Computed values

- Ni$_2$GaOF$_5$ in Pmn2$_1$, no. 31: r2SCAN+U max. atomic moment 1.75 Bohr magnetons, volume magnetization μ$_{0M}$ 0.00 T, min(E$_{non}$-FM) − E$_{FM}$ -16 meV per magnetic atom